Calculated properties

crystal	system	functional	remark	s-channel spin population in the atom's projector augmented-wave sphere [electrons]	p-projected spin density integrated over the atomic PAW sphere [electrons]
low-density amorphous structure of InGaZnO4 at 5.53 grams per cubic centimetre	O atom (neighbours In at 2.06 Å (which has 5 O), In at 2.08 Å (5 O), In at 2.11 Å (5 O); 2.65 Å from the defect) at interstitial H (charge 0; as H on metal; nearest metals In at 2.1 Å, In at 2.7 Å, In at 2.8 Å, Zn at 3.0 Å and In at 3.4 Å)	HSE06 on r²SCAN geometries	a learned potential made the glass; this form is never the stable one in HSE06	0.001	0.019